formula & symmetry & theory & remark & calculated band-gap energy [eV] & measured \\
\hline
defect chalcopyrite zinc gallium telluride & I$\bar{4}$ & G0W0 with spin-orbit coupling & - & 1.81 & band gap = 1.35 eV (defect chalcopyrite, 298 K, structure assignment uncertain) \\
indium sesquiselenide & Cc & HSE06 & - & 1.48 & In2Se3 (phase not stated): band gap = 1.36 eV \\
Sr$_5$Bi$_2$Te$_2$S$_6$ & P$\bar{3}$m1 & HSE06 & - & 1.77 & - \\
BiIn$_3$Te$_2$ & P3m1 & HSE06 & without spin-orbit coupling & 0.07 & - \\
RbAg$_2$AsS$_4$ & I222 & HSE06 & - & 1.65 & - \\
KSrP & Pnma & G0W0 with spin-orbit coupling & - & 2.60 & - \\
Sr$_2$Hf$_7$O$_{16}$ & R$\bar{3}$ & r²SCAN+rVV10 & - & 5.00 & - \\
Ag$_2$CdZn$_3$Ga$_2$Se$_8$ & P1 & HSE06 & - & 1.81 & - \\